Within HSE06 hybrid DFT, the F-Y pair (FO–YAl) in alpha-Al2O3 (R-3c) (q = 0, S = 1/2, approximately C1 symmetry) (remark: this charge is never the stable one) is found to have a total spin population on the Al atoms of 0.33 electrons, a total spin population on the F atoms of 0.11 electrons, a total spin population on the O atoms of 0.24 electrons and a total spin population on the Y atoms of 0.31 electrons. Within r²SCAN on HSE06 geometries, Ir on Al's site in wurtzite AlN (P63mc) (charge -1, spin 3/2, about C3v symmetry) is found to have a total spin population on the Al atoms of 0.23 electrons, a total spin population on the Ir atoms of 1.87 electrons and a total spin population on the N atoms of 0.90 electrons.